Computed values

At the PBEsol (partly with r2SCAN force constants) + T-matrix and Boltzmann transport level, an indium dopant on a carbon site in 4H-SiC (space group P6_3mc) (4H phase, 1×10²⁰ defects/cm³ on C h sites, +2 charge state, spin moment 3 μ_B each, excluding scattering by free carriers) (remark: the same calculation in r2SCAN missed its lab check on dopants that give free carriers; the defect's scattering is probably a little low; leaves out scattering by the defect's spin or reorientation; from a small supercell, whose images affect the defect strongly) shows a ⟨τ_ph-def⁻¹⟩ at 2 THz (IFC perturbation only) of 0.41 ns⁻¹, a ⟨τ_ph-def⁻¹⟩ at 3 THz (IFC perturbation only) of 2.3 ns⁻¹, a ⟨τ_ph-def⁻¹⟩ at 4 THz (IFC perturbation only) of 12 ns⁻¹, a ⟨τ_ph-def⁻¹⟩ at 6 THz (IFC perturbation only) of 110 ns⁻¹, a ⟨τ_ph-def⁻¹⟩ at 8 THz (IFC perturbation only) of 150 ns⁻¹ and a ⟨τ_ph-def⁻¹⟩ at 12 THz (IFC perturbation only) of 130 ns⁻¹.